First-principles data

free-standing ZrO$_{2}$ slab (parent phase: polar orthorhombic Pca21, orientation: (111), cation layers: 5), polar axis c, with 1 × (F⁻ added on the positive face and O replaced by F on the negative face) per 46 Å² cell by r2SCAN+rVV10 (remark: not checked against measurements) → mean Bader charge of the cations in cation layer 1 from the face the polarization points toward 2.67 e, mean Bader charge of the cations in cation layer 2 from the face the polarization points toward 2.68 e, mean Bader charge of the cations in cation layer 3 from the face the polarization points toward 2.68 e, mean Bader charge of the cations in cation layer 4 from the face the polarization points toward 2.68 e, mean Bader charge of the cations in cation layer 5 from the face the polarization points toward 2.67 e
freestanding (011)-oriented nonpolar Pbcn HfO$_{2}$ thin film with a thickness of 7 cation layers, indexed on a 4.9 × 5.7 × 5.2 Å cell, bare by r2SCAN+rVV10 (remark: not checked against measurements) → layer-averaged cation Bader charge (cation layer 1 from the surface, mean of top and bottom) 2.56 e, layer-averaged cation Bader charge (cation layer 2 from the surface, mean of top and bottom) 2.63 e, layer-averaged cation Bader charge (cation layer 3 from the surface, mean of top and bottom) 2.66 e, layer-averaged cation Bader charge (cation layer 4 from the surface, mean of top and bottom) 2.66 e
a free-standing (110) film of 7 cation layers cut from polar orthorhombic (Pca21) Hf0.5Zr0.5O2, polar axis c, Hf and Zr in alternate planes, bare by r2SCAN+rVV10 (remark: not checked against measurements) → cation Bader charge averaged over cation layer 1 (layer 1 at the face with the higher vacuum level) 2.58 e, cation Bader charge averaged over cation layer 2 (layer 1 at the face with the higher vacuum level) 2.66 e, cation Bader charge averaged over cation layer 3 (layer 1 at the face with the higher vacuum level) 2.67 e, cation Bader charge averaged over cation layer 4 (layer 1 at the face with the higher vacuum level) 2.67 e, cation Bader charge averaged over cation layer 5 (layer 1 at the face with the higher vacuum level) 2.67 e, cation Bader charge averaged over cation layer 6 (layer 1 at the face with the higher vacuum level) 2.66 e
free-standing TiO$_{2}$(001) thin film (rutile, P42/mnm, 10 cation layers), 2×2 cell, with 8 H2O taken up on each face per 84 Å² cell by r2SCAN+rVV10 (remark: not checked against measurements) → layer-averaged cation Bader charge (cation layer 1 from the surface, mean of top and bottom) 2.35 e, layer-averaged cation Bader charge (cation layer 2 from the surface, mean of top and bottom) 2.37 e, layer-averaged cation Bader charge (cation layer 3 from the surface, mean of top and bottom) 2.36 e, layer-averaged cation Bader charge (cation layer 4 from the surface, mean of top and bottom) 2.37 e, layer-averaged cation Bader charge (cation layer 5 from the surface, mean of top and bottom) 2.37 e
a free-standing (001) film of 11 cation layers cut from rutile (P42/mnm) SnO2, bare by r2SCAN+rVV10 (remark: not checked against measurements) → layer-averaged cation Bader charge (cation layer 1 from the surface, mean of top and bottom) 2.35 e, layer-averaged cation Bader charge (cation layer 2 from the surface, mean of top and bottom) 2.58 e, layer-averaged cation Bader charge (cation layer 3 from the surface, mean of top and bottom) 2.60 e, layer-averaged cation Bader charge (cation layer 4 from the surface, mean of top and bottom) 2.59 e, layer-averaged cation Bader charge (cation layer 5 from the surface, mean of top and bottom) 2.60 e, layer-averaged cation Bader charge (cation layer 6 from the surface, mean of top and bottom) 2.60 e
substrate-free (100) film of beta-Ga$_{2}$O$_{3}$ (C2/m) made up of 6 cationic layers, indexed on a 12.2 × 3.0 × 5.8 Å cell, at +2% biaxial strain, bare by r2SCAN+rVV10 (remark: not checked against measurements) → layer-averaged cation Bader charge (cation layer 1 from the surface, mean of top and bottom) 1.92 e, layer-averaged cation Bader charge (cation layer 2 from the surface, mean of top and bottom) 1.96 e, layer-averaged cation Bader charge (cation layer 3 from the surface, mean of top and bottom) 1.95 e
a free-standing (110) film of 10 cation layers cut from rock salt (Fm-3m) MgO, at +2% biaxial strain, bare by r2SCAN+rVV10 (remark: not checked against measurements) → layer-averaged cation Bader charge (cation layer 1 from the surface, mean of top and bottom) 1.66 e, layer-averaged cation Bader charge (cation layer 2 from the surface, mean of top and bottom) 1.67 e, layer-averaged cation Bader charge (cation layer 3 from the surface, mean of top and bottom) 1.68 e, layer-averaged cation Bader charge (cation layer 4 from the surface, mean of top and bottom) 1.67 e, layer-averaged cation Bader charge (cation layer 5 from the surface, mean of top and bottom) 1.67 e
isolated slab of 8 cation layers cleaved from bulk α-Al$_{2}$O$_{3}$ (corundum, R-3c) along the (0001) plane, indexed on a 4.8 × 4.8 × 13.0 Å cell, at -2% biaxial strain, bare by r2SCAN+rVV10 (remark: not checked against measurements) → layer-averaged cation Bader charge (cation layer 1 from the surface, mean of top and bottom) 2.48 e, layer-averaged cation Bader charge (cation layer 2 from the surface, mean of top and bottom) 2.52 e, layer-averaged cation Bader charge (cation layer 3 from the surface, mean of top and bottom) 2.52 e, layer-averaged cation Bader charge (cation layer 4 from the surface, mean of top and bottom) 2.52 e
a free-standing (11-20) film of 10 cation layers cut from wurtzite (P63mc) GaN, with 1 H2O taken up on each face per 29 Å² cell by r2SCAN+rVV10 (remark: not checked against measurements) → layer-averaged cation Bader charge (cation layer 1 from the surface, mean of top and bottom) 1.62 e, layer-averaged cation Bader charge (cation layer 2 from the surface, mean of top and bottom) 1.63 e, layer-averaged cation Bader charge (cation layer 3 from the surface, mean of top and bottom) 1.62 e, layer-averaged cation Bader charge (cation layer 4 from the surface, mean of top and bottom) 1.62 e, layer-averaged cation Bader charge (cation layer 5 from the surface, mean of top and bottom) 1.62 e
free-standing (0001) film of 12 cation layers cut from layered hexagonal (P63/mmc) AlN, indexed on a 3.3 × 3.3 × 4.1 Å cell, bare by r2SCAN+rVV10 (remark: not checked against measurements) → layer-averaged cation Bader charge (cation layer 1 from the surface, mean of top and bottom) 2.41 e, layer-averaged cation Bader charge (cation layer 2 from the surface, mean of top and bottom) 2.45 e, layer-averaged cation Bader charge (cation layer 3 from the surface, mean of top and bottom) 2.45 e, layer-averaged cation Bader charge (cation layer 4 from the surface, mean of top and bottom) 2.45 e, layer-averaged cation Bader charge (cation layer 5 from the surface, mean of top and bottom) 2.45 e, layer-averaged cation Bader charge (cation layer 6 from the surface, mean of top and bottom) 2.45 e